Task: estimate the hybrid DFT (HSE06) result for intermetallic Hf5In3 (Cmmm).
Answer: N(E) within ~0.2 eV of E_F 0.572 states/eV per atom

Q: What does DFT (r2SCAN) give for intermetallic Co5Pt2 (C2/m)?
A: The N(E) within ~0.2 eV of E_F is 0.831 states/eV per atom, the spin polarisation of the electronic states near the Fermi level is -68.07 % and the highest spin magnetic moment among all atomic sites is 1.983 μB.

Q: What does SOGGA give for AgCuZnGeTe4 (I-4) (-2% biaxial strain in the (001) plane)?
A: The N(E) within ~0.2 eV of E_F is 0.106 states/eV per atom, the strain-induced change in total energy is 3.984 meV atom⁻¹ and the mean in-plane stress σ_∥ (positive = tensile) is -1.153 GPa.

Q: What does DFT (r2SCAN) give for copper beryllium selenide (CuBeSe2) (I-42d) (ε_[110] = -0.5%, uniaxial)?
A: The N(E) within ~0.2 eV of E_F is 0.678 states/eV per atom, the strain-induced change in total energy is 0.155 meV atom⁻¹ and the σ_uniaxial (tensile > 0) is -0.348 GPa.

Q: What does vdW-DF3-opt1 give for NbPt3 (I4/mmm) (-1.2% biaxial strain in the (001) plane) (remark: doubtful: the average over energy may be far from the value at the Fermi level itself, and can even change the other way)?
A: The N(E) within ~0.2 eV of E_F is 0.533 states/eV per atom.

Q: What does DFT (PBEsol) give for Cu2CrSiSe4 (I-42m)?
A: The N(E) within ~0.2 eV of E_F is 0.328 states/eV per atom, the spin polarisation of the electronic states near the Fermi level is 100 % and the highest spin magnetic moment among all atomic sites is 3.558 μB.

Q: What does DFT (PBEsol) give for intermetallic La2Pd4GaAl3 (P-4m2) (uniaxially strained by -3.6% along [001], zero transverse strain)?
A: The N(E) within ~0.2 eV of E_F is 0.602 states/eV per atom and the σ_uniaxial (tensile > 0) is -5.575 GPa.

Task: estimate the DFT (r2SCAN) result for intermetallic MgScIr4 (F-43m) (ε_[111] = +0.5%, uniaxial).
Answer: N(E) within ~0.2 eV of E_F 0.849 states/eV per atom, strain-induced change in total energy 0.367 meV atom⁻¹ and σ_uniaxial (tensile > 0) 1.428 GPa

Q: What does DFT (PBEsol) give for Sc2Hf2CoIrCu2 (P-4m2) (+1.5% biaxial strain in the (100) plane)?
A: The N(E) within ~0.2 eV of E_F is 0.742 states/eV per atom, the strain-induced change in total energy is 4.894 meV atom⁻¹ and the mean in-plane stress σ_∥ (positive = tensile) is 3.220 GPa.

Q: What does mBEEF give for zirconium antimonide (Zr5Sb) (Cmmm)?
A: The N(E) within ~0.2 eV of E_F is 1.094 states/eV per atom.

Task: estimate the DFT-LDA result for intermetallic Mg6Co2Ag (P-3m1).
Answer: N(E) within ~0.2 eV of E_F 0.684 states/eV per atom, spin polarisation of the electronic states near the Fermi level -9.11 % and highest spin magnetic moment among all atomic sites 0.425 μB

Task: estimate the OFR2 result for intermetallic VWMoMn (P4_2/mmc).
Answer: N(E) within ~0.2 eV of E_F 0.408 states/eV per atom